According to r2SCAN, a Si dopant on a N site in aluminium nitride (total spin moment of 0 μB in the +5 charge state and 1 μB in the +4 charge state, with a metastable structure in the +4 charge state) (remark: the same atoms are lower as another defect; it has rearranged away from the named sites; one charge is never the lowest (negative U); an unsure charge correction; one vibration describes it poorly; such values missed their lab check) has an electron–phonon coupling strength (Huang–Rhys factor) in charge state +5, from the geometry of charge state +4 of 43, an effective mode energy in charge state +5, one-dimensional +5/+4 configuration coordinate of 43 meV, an electron–phonon coupling strength (Huang–Rhys factor) in charge state +4, from the geometry of charge state +5 of 52 and an effective mode energy in charge state +4, one-dimensional +5/+4 configuration coordinate of 25 meV. At the HSE06 level, a B interstitial in 4H-carborundum (total spin moment of 0 μB in the +3 charge state and 1 μB in the +2 charge state, with a metastable structure in the +2 charge state) (remark: one vibration describes it poorly; such values missed their lab check) shows an electron–phonon coupling strength (Huang–Rhys factor) in charge state +3, from the geometry of charge state +2 of 15, an effective mode energy in charge state +3, one-dimensional +3/+2 configuration coordinate of 58 meV, an effective mode energy in charge state +2, one-dimensional +3/+2 configuration coordinate of 52 meV and a photoluminescence linewidth at 0 K for recombination of a valence-band hole with the defect in charge state +2 of 0.40 eV. At the HSE06 level, a vacancy of Hf in HfSiO4 (I41/amd) (net spin 0 μB at charge 0 and 1 μB at charge -1) (remark: a lower electronic state was found; one charge is never the lowest (negative U); one vibration describes it poorly; such values missed their lab check) shows an electron–phonon coupling strength (Huang–Rhys factor) in charge state 0, from the geometry of charge state -1 of 29, an effective mode energy in charge state 0, one-dimensional 0/-1 configuration coordinate of 97 meV, an electron–phonon coupling strength (Huang–Rhys factor) in charge state -1, from the geometry of charge state 0 of 150 and an effective mode energy in charge state -1, one-dimensional 0/-1 configuration coordinate of 30 meV. At the HISS level, the complex formed by substitutional C and a Cu interstitial in elemental silicon (total spin moment of 1 μB in the 0 charge state and 0 μB in the -1 charge state, with a metastable structure in the 0 charge state) (remark: one charge is never the lowest (negative U); the pair isn't bound at some charges; one vibration describes it poorly; such values missed their lab check) shows an electron–phonon coupling strength (Huang–Rhys factor) in charge state 0, from the geometry of charge state -1 of 39, an effective mode energy in charge state 0, one-dimensional 0/-1 configuration coordinate of 9 meV, an electron–phonon coupling strength (Huang–Rhys factor) in charge state -1, from the geometry of charge state 0 of 36, an effective mode energy in charge state -1, one-dimensional 0/-1 configuration coordinate of 11 meV and a photoluminescence linewidth at 0 K for recombination of a valence-band hole with the defect in charge state -1 of 0.09 eV. At the HISS level, a Li dopant on a Zr site in monoclinic zirconium(IV) oxide (M_tot = 0 μ_B at q = -1, M_tot = 1 μ_B at q = -2) (remark: one charge is never the lowest (negative U); one vibration describes it poorly; from an extrapolated curve; such values missed their lab check) shows an electron–phonon coupling strength (Huang–Rhys factor) in charge state -1, from the geometry of charge state -2 of 36 and an electron–phonon coupling strength (Huang–Rhys factor) in charge state -2, from the geometry of charge state -1 of 110. According to HSE06, a Ge dopant on a N site in gallium mononitride (total spin moment of 1 μB in the +4 charge state and 2 μB in the +3 charge state, with a metastable structure in the +4 charge state) (remark: it has rearranged away from the named sites; one charge is never the lowest (negative U); the same atoms are lower as another defect; the spin is unsure; a lower electronic state was found; one vibration describes it poorly; such values missed their lab check) has an electron–phonon coupling strength (Huang–Rhys factor) in charge state +4, from the geometry of charge state +3 of 35, an effective mode energy in charge state +4, one-dimensional +4/+3 configuration coordinate of 20 meV, an electron–phonon coupling strength (Huang–Rhys factor) in charge state +3, from the geometry of charge state +4 of 81, an effective mode energy in charge state +3, one-dimensional +4/+3 configuration coordinate of 22 meV and a spectral width of the emission at T = 0 K (e⁻ capture, initial q = +4) of 0.38 eV. According to r2SCAN, an Ir dopant on a Si site in beta-trisilicon tetranitride (total spin moment of 1 μB in the -2 charge state and 0 μB in the -3 charge state, with a metastable structure in the -2 charge state) (remark: the spin is unsure; one vibration describes it poorly; such values missed their lab check) has an electron–phonon coupling strength (Huang–Rhys factor) in charge state -2, from the geometry of charge state -3 of 50, an effective mode energy in charge state -2, one-dimensional -2/-3 configuration coordinate of 25 meV, an electron–phonon coupling strength (Huang–Rhys factor) in charge state -3, from the geometry of charge state -2 of 20, an effective mode energy in charge state -3, one-dimensional -2/-3 configuration coordinate of 45 meV and a photoluminescence linewidth at 0 K for recombination of a valence-band hole with the defect in charge state -3 of 0.48 eV. At the DD-r2SCAN level, a P dopant on an O site in magnesium monoxide (M_tot = 0 μ_B at q = +3, M_tot = 1 μ_B at q = +2) (remark: it has rearranged away from the named sites; a lower electronic state was found; one charge is never the lowest (negative U); one vibration describes it poorly; such values missed their lab check) shows an electron–phonon coupling strength (Huang–Rhys factor) in charge state +3, from the geometry of charge state +2 of 74, an effective mode energy in charge state +3, one-dimensional +3/+2 configuration coordinate of 43 meV, an electron–phonon coupling strength (Huang–Rhys factor) in charge state +2, from the geometry of charge state +3 of 89 and an effective mode energy in charge state +2, one-dimensional +3/+2 configuration coordinate of 32 meV. At the DD-r2SCAN level, a H interstitial in sinoite (disilicon dinitride oxide) (M_tot = 0 μ_B at q = +1, M_tot = 1 μ_B at q = 0) (remark: a lower electronic state was found; one charge is never the lowest (negative U); one vibration describes it poorly; from an extrapolated curve; such values missed their lab check) shows an electron–phonon coupling strength (Huang–Rhys factor) in charge state 0, from the geometry of charge state +1 of 53. At the DD-r2SCAN level, a C interstitial in beta-gallium sesquioxide (total spin moment of 1 μB in the +3 charge state and 0 μB in the +2 charge state, with a metastable structure in the +3 charge state) (remark: one charge is never the lowest (negative U); one vibration describes it poorly; such values missed their lab check) shows an electron–phonon coupling strength (Huang–Rhys factor) in charge state +3, from the geometry of charge state +2 of 52, an effective mode energy in charge state +3, one-dimensional +3/+2 configuration coordinate of 32 meV, an electron–phonon coupling strength (Huang–Rhys factor) in charge state +2, from the geometry of charge state +3 of 53 and an effective mode energy in charge state +2, one-dimensional +3/+2 configuration coordinate of 46 meV. According to r2SCAN, the complex formed by a Sc dopant on a Hf site and a H interstitial in m-hafnium(IV) oxide (M_tot = 1 μ_B at q = -1, M_tot = 0 μ_B at q = -2) (remark: one charge is never the lowest (negative U); the pair isn't bound at some charges; one vibration describes it poorly; such values missed their lab check) has an electron–phonon coupling strength (Huang–Rhys factor) in charge state -1, from the geometry of charge state -2 of 18, an effective mode energy in charge state -1, one-dimensional -1/-2 configuration coordinate of 91 meV and an effective mode energy in charge state -2, one-dimensional -1/-2 configuration coordinate of 52 meV. At the HSE06 level, the complex formed by a B dopant on a Si site and the O vacancy in alpha-quartz silicon(IV) oxide (M_tot = 1 μ_B at q = 0, M_tot = 0 μ_B at q = -1) (remark: the pair isn't bound at some charges; one vibration describes it poorly; such values missed their lab check) shows an electron–phonon coupling strength (Huang–Rhys factor) in charge state 0, from the geometry of charge state -1 of 120, an effective mode energy in charge state 0, one-dimensional 0/-1 configuration coordinate of 22 meV, an electron–phonon coupling strength (Huang–Rhys factor) in charge state -1, from the geometry of charge state 0 of 50, an effective mode energy in charge state -1, one-dimensional 0/-1 configuration coordinate of 31 meV, a spectral width of the emission at T = 0 K (e⁻ capture, initial q = 0) of 0.52 eV and a photoluminescence linewidth at 0 K for recombination of a valence-band hole with the defect in charge state -1 of 0.65 eV. At the r2SCAN level, a Mn dopant on a La site in A-type lanthanum sesquioxide (M_tot = 4 μ_B at q = 0, M_tot = 5 μ_B at q = -1) (remark: one vibration describes it poorly; from an extrapolated curve; such values missed their lab check) shows an electron–phonon coupling strength (Huang–Rhys factor) in charge state -1, from the geometry of charge state 0 of 81. According to HSE06, a Nb dopant on a Si site in zinc-blende SiGe (ordered-alloy cell, N↑ − N↓ equivalent to 0 μB with defect charge +1 and 1 μB with defect charge 0) (remark: one vibration describes it poorly; such values missed their lab check) has an electron–phonon coupling strength (Huang–Rhys factor) in charge state +1, from the geometry of charge state 0 of 18, an effective mode energy in charge state +1, one-dimensional +1/0 configuration coordinate of 14 meV, an electron–phonon coupling strength (Huang–Rhys factor) in charge state 0, from the geometry of charge state +1 of 31 and an effective mode energy in charge state 0, one-dimensional +1/0 configuration coordinate of 13 meV. According to HSE06, the complex formed by a N dopant on an O site and the O vacancy in indium gallium zinc oxide (P2/m) (two O sites in an ordered cation arrangement, one with 2 Ga + 2 Zn neighbours (mean distance 2.03 Å), the other with 3 In + 1 Zn (mean distance 2.12 Å), net moment of 0 μB in charge state +3 and 1 μB in charge state +2) (remark: one charge is never the lowest (negative U); a lower electronic state was found; the pair isn't bound at some charges; an unsure charge correction; one vibration describes it poorly; from an extrapolated curve; such values missed their lab check) has an electron–phonon coupling strength (Huang–Rhys factor) in charge state +2, from the geometry of charge state +3 of 140. According to HISS, interstitial Ir in alpha-Al2O3 (R-3c) (net spin 0 μB at charge -1 and 1 μB at charge -2) (remark: the same atoms are lower as another defect; one vibration describes it poorly; such values missed their lab check) has an electron–phonon coupling strength (Huang–Rhys factor) in charge state -1, from the geometry of charge state -2 of 92, an effective mode energy in charge state -1, one-dimensional -1/-2 configuration coordinate of 28 meV, an effective mode energy in charge state -2, one-dimensional -1/-2 configuration coordinate of 30 meV and a photoluminescence linewidth at 0 K for recombination of a valence-band hole with the defect in charge state -2 of 0.60 eV. According to r2SCAN, a vacancy of O next to interstitial H in bixbyite In2O3 (Ia-3) (net spin 1 μB at charge +2 and 0 μB at charge +1, in a metastable form at charge +2) (remark: one charge is never the lowest (negative U); the pair isn't bound at some charges; one vibration describes it poorly; from an extrapolated curve; such values missed their lab check) has an electron–phonon coupling strength (Huang–Rhys factor) in charge state +2, from the geometry of charge state +1 of 33 and an electron–phonon coupling strength (Huang–Rhys factor) in charge state +1, from the geometry of charge state +2 of 26. According to HISS, the complex formed by an O dopant on a P site and a Zn dopant on a Ga site in gallium monophosphide (M_tot = 1 μ_B at q = -1, M_tot = 0 μ_B at q = -2) (remark: one charge is never the lowest (negative U); the pair isn't bound at some charges; one vibration describes it poorly; such values missed their lab check) has an electron–phonon coupling strength (Huang–Rhys factor) in charge state -1, from the geometry of charge state -2 of 79, an effective mode energy in charge state -1, one-dimensional -1/-2 configuration coordinate of 18 meV, an electron–phonon coupling strength (Huang–Rhys factor) in charge state -2, from the geometry of charge state -1 of 23, an effective mode energy in charge state -2, one-dimensional -1/-2 configuration coordinate of 21 meV and a photoluminescence linewidth at 0 K for recombination of a valence-band hole with the defect in charge state -2 of 0.22 eV.